Simulation summary

When TaC2 [P6/mmm, no. 191] is calculated with SCAN, the cell volume per atom is 9.1 Å³ per atom.